First-principles data

a-TaY | r²SCAN (remark: a learned potential made the glass) | phonon heat capacity C_v(500 K) in the harmonic approximation: 0.183 kJ/(kg K) | phonon heat capacity C_v(600 K) in the harmonic approximation: 0.184 kJ/(kg K)
non-crystalline germanium-tellurium-selenium-sulfur (44 at.% Ge, 22 at.% Te, 11 at.% Se and 23 at.% S) | r²SCAN+rVV10 (remark: a learned potential made the glass) | phonon heat capacity C_v(100 K) in the harmonic approximation: 0.221 kJ/(kg K) | phonon heat capacity C_v(150 K) in the harmonic approximation: 0.265 kJ/(kg K) | phonon heat capacity C_v(200 K) in the harmonic approximation: 0.288 kJ/(kg K) | phonon heat capacity C_v(250 K) in the harmonic approximation: 0.301 kJ/(kg K) | phonon heat capacity C_v(300 K) in the harmonic approximation: 0.308 kJ/(kg K) | phonon heat capacity C_v(400 K) in the harmonic approximation: 0.316 kJ/(kg K)
non-crystalline germanium-antimony-sulfur (8 at.% Ge, 56 at.% Sb and 36 at.% S) | r²SCAN+rVV10 (remark: a learned potential made the glass) | phonon heat capacity C_v(100 K) in the harmonic approximation: 0.201 kJ/(kg K) | phonon heat capacity C_v(150 K) in the harmonic approximation: 0.239 kJ/(kg K) | phonon heat capacity C_v(200 K) in the harmonic approximation: 0.258 kJ/(kg K) | phonon heat capacity C_v(250 K) in the harmonic approximation: 0.269 kJ/(kg K) | phonon heat capacity C_v(300 K) in the harmonic approximation: 0.275 kJ/(kg K) | phonon heat capacity C_v(400 K) in the harmonic approximation: 0.282 kJ/(kg K)
non-crystalline Si₂₂.₉P₈.₉O₆₈.₂ | r²SCAN+rVV10 (remark: a learned potential made the glass) | phonon heat capacity C_v(500 K) in the harmonic approximation: 0.963 kJ/(kg K) | phonon heat capacity C_v(600 K) in the harmonic approximation: 1.03 kJ/(kg K)
non-crystalline indium-germanium-tellurium-selenium (11 at.% In, 44 at.% Ge, 19 at.% Te and 26 at.% Se) | r²SCAN+rVV10 (remark: a learned potential made the glass) | phonon heat capacity C_v(100 K) in the harmonic approximation: 0.207 kJ/(kg K) | phonon heat capacity C_v(150 K) in the harmonic approximation: 0.240 kJ/(kg K) | phonon heat capacity C_v(200 K) in the harmonic approximation: 0.256 kJ/(kg K) | phonon heat capacity C_v(250 K) in the harmonic approximation: 0.264 kJ/(kg K) | phonon heat capacity C_v(300 K) in the harmonic approximation: 0.268 kJ/(kg K) | phonon heat capacity C_v(400 K) in the harmonic approximation: 0.273 kJ/(kg K)
amorphous nickel-silicon-boron (80 at.% Ni, 2 at.% Si and 18 at.% B) | r²SCAN (remark: a learned potential made the glass) | phonon heat capacity C_v(500 K) in the harmonic approximation: 0.477 kJ/(kg K) | phonon heat capacity C_v(600 K) in the harmonic approximation: 0.485 kJ/(kg K)
amorphous Al75Hf10Zr10Si5 oxide | r²SCAN+rVV10 (remark: a learned potential made the glass) | phonon heat capacity C_v(100 K) in the harmonic approximation: 0.183 kJ/(kg K) | phonon heat capacity C_v(150 K) in the harmonic approximation: 0.311 kJ/(kg K) | phonon heat capacity C_v(200 K) in the harmonic approximation: 0.422 kJ/(kg K) | phonon heat capacity C_v(250 K) in the harmonic approximation: 0.513 kJ/(kg K) | phonon heat capacity C_v(300 K) in the harmonic approximation: 0.584 kJ/(kg K) | phonon heat capacity C_v(400 K) in the harmonic approximation: 0.681 kJ/(kg K)
non-crystalline carbon (2.484 g/cc) | r²SCAN+rVV10 (remark: a learned potential made the glass) | phonon heat capacity C_v(500 K) in the harmonic approximation: 1.25 kJ/(kg K) | phonon heat capacity C_v(600 K) in the harmonic approximation: 1.42 kJ/(kg K)
non-crystalline arsenic-selenium (27 at.% As and 73 at.% Se) | r²SCAN+rVV10 (remark: a learned potential made the glass) | phonon heat capacity C_v(100 K) in the harmonic approximation: 0.228 kJ/(kg K) | phonon heat capacity C_v(150 K) in the harmonic approximation: 0.269 kJ/(kg K) | phonon heat capacity C_v(200 K) in the harmonic approximation: 0.288 kJ/(kg K) | phonon heat capacity C_v(250 K) in the harmonic approximation: 0.299 kJ/(kg K) | phonon heat capacity C_v(300 K) in the harmonic approximation: 0.305 kJ/(kg K) | phonon heat capacity C_v(400 K) in the harmonic approximation: 0.311 kJ/(kg K)
non-crystalline Al₁₅Si₇.₃Hf₆.₃Ta₆.₃O₆₅.₂ | r²SCAN+rVV10 (remark: a learned potential made the glass) | phonon heat capacity C_v(500 K) in the harmonic approximation: 0.536 kJ/(kg K) | phonon heat capacity C_v(600 K) in the harmonic approximation: 0.562 kJ/(kg K)
non-crystalline Si₄₀.₃Zr₂.₁O₂.₉N₅₄.₇ | r²SCAN+rVV10 (remark: a learned potential made the glass) | phonon heat capacity C_v(100 K) in the harmonic approximation: 0.155 kJ/(kg K) | phonon heat capacity C_v(150 K) in the harmonic approximation: 0.296 kJ/(kg K) | phonon heat capacity C_v(200 K) in the harmonic approximation: 0.430 kJ/(kg K) | phonon heat capacity C_v(250 K) in the harmonic approximation: 0.548 kJ/(kg K) | phonon heat capacity C_v(300 K) in the harmonic approximation: 0.649 kJ/(kg K) | phonon heat capacity C_v(400 K) in the harmonic approximation: 0.800 kJ/(kg K)
non-crystalline germanium-antimony-tellurium (8 at.% Ge, 8 at.% Sb and 84 at.% Te) | r²SCAN+rVV10 (remark: a learned potential made the glass) | phonon heat capacity C_v(100 K) in the harmonic approximation: 0.171 kJ/(kg K) | phonon heat capacity C_v(150 K) in the harmonic approximation: 0.187 kJ/(kg K) | phonon heat capacity C_v(200 K) in the harmonic approximation: 0.194 kJ/(kg K) | phonon heat capacity C_v(250 K) in the harmonic approximation: 0.197 kJ/(kg K) | phonon heat capacity C_v(300 K) in the harmonic approximation: 0.199 kJ/(kg K) | phonon heat capacity C_v(400 K) in the harmonic approximation: 0.201 kJ/(kg K)